We ran WC on ScTa4Fe5 (P4/mmm) and found that its net moment is 0.28 μB per atom.